First-principles data

Crystal & Space group & Method & Result \\
\hline
Sn$_{5}$O(PO$_{4}$)$_{6}$ & R$\bar{3}$ & r2SCAN shifted to the HSE06 gap & photon energy at which the direct absorption coefficient reaches 1 μm⁻¹ 5.16 eV; calculated blueshift of the absorption onset from the bandgap 0.45 eV; photon energy at which the direct absorption coefficient reaches 10 μm⁻¹ 5.54 eV; 589 nm absorption coefficient due to k-conserving transitions 0.00 per μm; photovoltaic efficiency limit of a 0.5 μm film from direct optical transitions 0.0 % \\
C$_{10}$H$_{9}$N$_{3}$O$_{2}$S$_{2}$ & P$\bar{1}$ & r2SCAN+rVV10 & average Bader volume of C 9.0 Å³; average Bader volume of H 5.6 Å³; average Bader volume of O 16.1 Å³; average Bader volume of N 13.2 Å³; average Bader volume of S 28.7 Å³ \\
Ir$_{3}$PdAl$_{4}$ & P4/mmm & r2SCAN & N(E$_{F}$) with SOC 0.28 per eV per atom \\
BaYCuSe3 & Cmcm & r2SCAN+rVV10 & principal component of the electric field gradient at the barium site 1.65 ×10²¹ V/m²; electric field gradient asymmetry η at the barium nucleus 0.35; Ba quadrupolar coupling magnitude 9.44 MHz; highest-frequency Ba NQR line 4.81 MHz; principal component of the electric field gradient at the yttrium site 1.11 ×10²¹ V/m²; electric field gradient asymmetry η at the yttrium nucleus 0.43 \\
AgNi$_{2}$O$_{4}$ & R$\bar{3}$m & r2SCAN+U & principal component of the electric field gradient at the silver site 5.22 ×10²¹ V/m²; electric field gradient asymmetry η at the silver nucleus 0.00 \\
K$_{3}$HF$_{2}$ & Immm & r2SCAN & average volume per atom 20 Å³/atom \\
Sc$_{5}$RuCu$_{4}$ & P4/mmm & r2SCAN & reflectance at 450 nm 36 %; reflectance at 550 nm 43 %; reflectance at 633 nm 45 %; reflectance at 650 nm 46 % \\
Y$_{8}$Si$_{3}$SeS$_{4}$ & R$\bar{3}$m & r2SCAN & average volume per atom 23 Å³/atom \\